formula; space group; system; theory; remark; result
AlCo; Pm-3m, #221; antisite mixing between the sublattices, long-range order parameter S = 0.75 (S = 1 fully ordered, S = 0 fully random), ferromagnetic starting moments; GGA-PBEsol; from only two cells; "d_min(Al–Al) 2.47 Å; smallest separation between any aluminum atom and its nearest cobalt neighbour 2.33 Å; d_min(Co–Co) 2.33 Å"
α-cristobalite SiO2(101) terminated by 4.9 non-geminal single silanol groups per nm²; -; "reaction O-Mn(C5H5)* + H2 → O-MnH* + CpH (co-reactant's ligand exchange; following O-H* + MnCp2 → O-Mn(C5H5)* + CpH; the grafted Mn is bonded to one O and one OH of the surface), 1.63 nm² slab cell"; RPBE//r2SCAN+rVV10; "not checked against measurements; a second program differs on some of this step's energies; the reference surface isn't in its lowest form; the reference surface relaxed to a lower form"; "energy change on going from the separated reactants to the separated products 0.79 eV; ΔE_rxn from the separated reactants to the adsorbed products, prior to desorption 0.51 eV; energy of desorption of the gaseous product 0.28 eV"
wurtzite ZnO; P63mc; Mg on Zn's site next to interstitial Li, charge +1, Cs symmetry, local vibrational mode: the highest of 5; r²SCAN; "its lab check passed, but had no case like this; may lie within the host's longitudinal optical band"; "wave number within the harmonic approximation 595 cm^-1; harmonic wavenumber ν̃ of the ⁶Li-labeled defect (⁶Li replacing ⁷Li) 616 cm^-1"
bare GaAs(111)A-(2×2); -; reaction InCH3(g) → InCH3* (adsorption of a growth species), 1.66 nm² slab cell; HSE06-D3(BJ)//r2SCAN+rVV10; not checked against measurements; ΔE_ads (negative when energetically favorable) -1.11 eV
CH3OH(ads) → CH3O(ads) + H(ads) on Ru(0001) with 1.3 nm⁻² of preadsorbed 2,4-dimethylpentadienyl; -; 1.59 nm² cell, dmpd: 2,4-dimethylpentadienyl; rev-vdW-DF2; not checked against measurements; reaction energy with each species adsorbed separately -0.62 eV
amorphous SiBCN with 8 at.% H (Si28B24N54C8H10 model); -; reaction Si-C + CH3OH → Si-OCH3 + H-C of one molecule with one Si-C bond, scissile bond of 1.93 Å chosen to give a low-energy transition structure, attacked Si center bearing 3 N and 1 C, departing C bearing 2 B and 2 Si, angled 95°, 112° and 129° from that bond; PBE0-D3(BJ) on r2SCAN+rVV10 geometries; "the glass is a bond-switching model; this glass's gap and easiest reactions may be those of defects"; "computed E_LUMO − E_HOMO at Γ for the starting cell without the molecule 4.30 eV; computed cell bandgap at the Γ point with the molecule adjacent, prior to reaction 4.27 eV; computed electronic gap of the cell at k = 0 in the transition state (TS) 4.23 eV; computed Eg (supercell, Γ, product state) 4.37 eV"
SiC; F-43m, #216; N_Si at the Si core of the 90° Shockley partial dislocation, Burgers vector 1/6⟨112⟩, line along ⟨110⟩, glide plane (111), core structure: glide set, with the double-period reconstruction, one defect per 12.3 Å of line; r²SCAN; -; "shortest interatomic distance to N at the core in charge state +1 1.50 Å; Löwdin charge on N at the dislocation core in charge state +1 -0.44 e; distance from the dislocation core center to the most stable site, q = +1 1.3 Å; Voronoi excess volume, before segregation, of its most favourable core site at charge +1 10.9 %"
NH2/NH-terminated β-Si3N4(0001) (6.0 NH2 nm⁻², 6.0 NH nm⁻²); -; band of the Si-N stretch of NH2 bonded to Si (one mode per cell) at the reacting site after the step N-H* + SiMe3Cl → N-SiMe2Cl* + CH4, lateral cell size 1.5 nm²; GGA-PBEsol; "not checked against measurements; the product may have lower forms"; absolute IR intensity A per cell (E-field perpendicular to the surface) 8.6 km/mol